First-principles data

- α-cristobalite SiO2(101) surface with 4.9 single silanol groups per nm², band of the O-H stretch of weakly hydrogen-bonded OH bonded to Si (one mode per cell) at the reacting site before the step Ta-O-H* + HfCl4 → Ta-O-HfCl3* + HCl (earlier: TaCl5 binds at O-H and loses Cl as HCl, then H2O replaces the grafted group's Cl with OH, releasing HCl (four times)), cell covering 1.6 square nanometres: GGA-PBEsol (remark: such values missed their lab check in r2SCAN+rVV10) harmonic wavenumber 3472 cm-1
- otherwise clean Si(111)-2×2 with adatoms, band of the Si-Cl stretch of Cl bonded to Si (mixed with the motion of the slab's own bonds; one mode per cell) at the reacting site before the step Cl* + H* → HCl(g) (at an adatom and the nearest rest atom (Si-Cl and Ge-H)), cell covering 1.5 square nanometres: rev-vdW-DF2 harmonic wavenumber 519 cm-1